DFT results

* amorphous InGaZnO4, H atom (of a hydroxyl; nearest O at 0.980 and 2.10 Å; its O has Zn at 1.98 Å (which has 4 O), In at 2.20 Å (6 O), In at 2.46 Å (6 O)) at interstitial H (charge +1; as a hydroxyl; nearest metals Zn at 2.4 Å, In at 2.7 Å, In at 2.9 Å, Zn at 2.9 Å and In at 2.9 Å): LAK on r²SCAN geometries (remark: such values missed their lab check, which had only other elements; a learned potential made the glass; includes a lasting rearrangement of the glass) ²H quadrupole coupling C_Q (eQV_zz/h) 0.252 MHz, EFG asymmetry parameter η 0.01